Compound; Symmetry; Functional; Result
sodium silver telluride NaAgTe; Pnma, No. 62; r2SCAN+rVV10; "calculated density 5.80 g cm⁻³; cohesive energy 2.90 eV per atom"
copper niobium selenide Cu₃NbSe₄; I4̄2m, No. 121; r2SCAN+rVV10; "calculated density 5.80 g cm⁻³; E_compound − E_competing phases 150 meV per atom; cohesive energy 4.18 eV per atom"